Calculated properties

wurtzite SZn | GW (G0W0@PBE) | theoretical smallest direct gap 3.437 eV [expt.: band gap 3.91 eV (2H, 2 K, gap at Gamma)]
In2SnTe4, atomically thin sheet, at the lattice parameters of SnSc2Te4 | DFT (LDA) | density of states within about 0.2 eV of the Fermi level 0.271 states/eV per atom